r2SCAN+rVV10 shifted to the HSE06 gap predicts that NaAg$_{2}$SbCl$_{8}$ (space group P$\bar{1}$) has a refractive index at 589 nm for light polarized at 46° to a of 1.70, a refractive index at 589 nm at 19° to the c axis of 2.34 and a 589 nm refractive index along an indicatrix axis inclined at 42° to b of 2.75. r2SCAN gives La$_{3}$Ni$_{6}$Zn$_{2}$ (space group Im$\bar{3}$m) a formation energy from the elements of -0.31 eV per atom.